Calculated properties

A C atom (bonded to H and 2 C) of intact adsorbed hexafluoroacetylacetone (enol) on amorphous Al2O3 with 7.2 F per nm² (coverage 0.90 per nm²) was studied in r²SCAN ΔSCF on r²SCAN+rVV10 geometries (remark: not checked against measurements; one small patch, and a learned potential made the glass; the surface is metastable, as it has a lower form; less sure, as electrons probably drifted into a level that the hole pulls down), where its C 1s core-level shift relative to C bonded to H and 2 C in gas-phase Hhfac equals 0.12 eV and its final-state (screening) part of the C 1s shift (relative to C bonded to H and 2 C in gaseous Hhfac) equals -0.88 eV.
Within r²SCAN, the Cl-doped (11-24)[1-100] symmetric tilt grain boundary in hcp Ru (solute coverage 1.55 atoms/nm²) (remark: this method missed its lab check) is found to have an impurity segregation energy at its preferred segregation site, relative to its preferred site in bulk ruthenium (negative if bound) of -1.89 eV.
The reaction O-H* + SnMe(NMe2)3 → O-SnMe(NMe2)2* + HNMe2 (first ligand exchange) on hydroxylated bixbyite In2O3(111) surface with a bridging OH density of 3.4 nm⁻² (surface cell area 1.78 nm²) was studied in HSE06-D3(BJ)//r²SCAN+rVV10 (remark: not checked against measurements), where its pre-reaction adsorption energy, negative when bound equals -1.65 eV, its reaction energy from separated reactants to separated products equals -1.14 eV, its E(separated products, best site found) − E(separated reactants) equals -1.85 eV, its ΔE_rxn from the separated reactants to the adsorbed products, prior to desorption equals -1.96 eV and its desorption energy E_des (gaseous product) equals 0.83 eV.
Within GGA-PBEsol, an atomic H adsorbate on the (110)-oriented surface of W (tungsten) [Im-3m] (H adsorbed at the step and coordinated to 2 W in the edge row, on unreconstructed stepped (5 4 -1) with 11.6 Å terraces and steps parallel to [1-11], one H every 8.2 Å along the step) (remark: converged only to about 0.04 eV) is found to have a work function minus that of the bare surface of 0.07 eV.